Crystal	Space group	Case	Method	Remark	Result	experiment
InAlS3	Pnnm	-	r2SCAN+rVV10	-	theoretical density 3.54 g/cc; cohesive energy E_c 4.14 eV/atom	-
Sc2Rh3Pb(001)	#123	-	r2SCAN+rVV10	-	surface energy 1.11 J m⁻²	-
PrNiH3	#63	-	r2SCAN	-	theoretical density 6.31 g/cc; formation energy with respect to competing phases 38 meV atom⁻¹; density of states at the Fermi energy 0.15 per eV per atom	-
CaZnSi	#194	-	r2SCAN	-	theoretical density 3.51 g/cc; formation energy with respect to competing phases -55 meV atom⁻¹; cohesive energy E_c 3.27 eV/atom; density of states at the Fermi energy 0.14 per eV per atom	-
RbCoO2	#122	V(O)⁰ defect	r2SCAN	-	change in total supercell magnetisation on introducing a vacancy 0.00 Bohr magnetons	-
KLiPt	P4/nmm	-	r2SCAN+rVV10	-	heat of formation -0.15 eV/atom	-
LaMg2Pd	#63	-	r2SCAN+rVV10	-	theoretical density 5.19 g/cc; formation energy with respect to competing phases -26 meV atom⁻¹; cohesive energy E_c 3.59 eV/atom; density of states at the Fermi energy 0.52 per eV per atom	-
LaNiGaGe2	Imm2	-	r2SCAN	-	theoretical density 7.32 g/cc; cohesive energy E_c 4.51 eV/atom; density of states at the Fermi energy 0.344 per eV per atom	-
BaIr3P2	#191	-	r2SCAN	-	theoretical density 12.56 g/cc; formation energy with respect to competing phases 214 meV atom⁻¹; cohesive energy E_c 5.66 eV/atom; density of states at the Fermi energy 0.41 per eV per atom	-
Pb(AsF6)F3	#15	-	r2SCAN	-	theoretical density 4.91 g/cc; formation energy with respect to competing phases 14 meV atom⁻¹; cohesive energy E_c 3.32 eV/atom	-
Ruddlesden-Popper Sr2TiO4	-	-	r2SCAN	-	heat of formation -3.35 eV/atom	formation enthalpy = -2287.8 kJ/mol, or -3.3874 eV/atom (tetragonal, 298 K)
Ge: germanium with 2 C added and 3 Ge removed, structure b8252f	-	-	PBEsol	-	energy change from the start -0.18 eV	-
BaCd2I6(010)	#65	-	r2SCAN+rVV10	-	ionization energy 6.42 eV	-
NdNiAl(101)	#62	-	RPBE	on (101), with the saddle 0.11 eV below the gas	DFT-RPBE N2 dissociation barrier starting from the gas-phase molecule 0.00 eV	-
Tl(BF4)F2	#14	-	HSE06	-	theoretical smallest direct gap 3.89 eV	-
H3CO–Si(O)–Si–H dimers	-	-	PBE	-	strain and steric energy 0.85 eV per dimer; electron removal energy 4.36 eV	-
Cu epilayer grown at 0.1 monolayers/s on a +2%-strained Cu(100) substrate held at 325 K	-	-	PBE	-	activation energy for terrace diffusion 0.589 eV; step-down diffusion barrier 0.601 eV	-
BaOsO5	R32	no spin	r2SCAN+rVV10	-	theoretical smallest direct gap 2.28 eV	-
KLiY2O4	#10	-	r2SCAN	-	heat of formation -3.04 eV/atom	-
La2NiI(0001)	#194	alternative termination, non-spin-polarized	r2SCAN+rVV10	-	surface energy 0.59 J m⁻²	-
CsPd3Te2	R-3m	(0001) surface, another cut	r2SCAN+rVV10	-	surface energy 0.43 J m⁻²	-
NbOBr2	#5	-	HSE06	-	theoretical smallest direct gap 1.99 eV	-
K2SiTeO6	#146	-	r2SCAN	-	net spin moment 0.00 μB per atom	-
Na2ZnO2	Ibam	element: Na, temperature: 600, vacancies: 2	PET-MAD, by classical dynamics	perhaps an upper limit	log₁₀ D_tr of Na (or upper bound) at 600 K for a vacancy fraction of 2% on its sublattice (universal-potential MD) -5.81 cm²/s	-
KBa4B3N6	#229	-	an estimate of the light of Eu²⁺ (r2SCAN+U ΔSCF and a learned potential's force constants, scaled to measurement)	-	estimated E_em(Eu²⁺, 5d → 4f) 1.95 eV	-
CsBaInTe3(130)	#63	-	r2SCAN+rVV10	-	surface energy 0.27 J m⁻²	-
Ru: the Ru(0001) surface with 1 O and 2 H added, structure d65539	-	-	PBEsol	-	energy change from the start -0.27 eV	-
diamond (111) terminated with 2/3 F and 1/3 H under −1.2% strain	-	-	HSE06	-	E_vac − E_VBM 7.23 eV; electron affinity 1.89 eV	-
LaRu2P	#63	-	r2SCAN	-	heat of formation -0.82 eV/atom	-
Ti2Nb3Ge3	P63/mcm	no spin	r2SCAN	-	heat of formation -0.59 eV/atom	-
CsCaBiF6	#11	-	PBE	-	net spin moment 0.00 μB per atom	-
MgAl2Se4	#82	Mg(Al) defect	r2SCAN+rVV10, against HSE06's band edges	-	acceptor CTL w.r.t. VBM 0.96 eV; min(E_T − E_V, E_C − E_T) for the deepest defect level 0.96 eV	-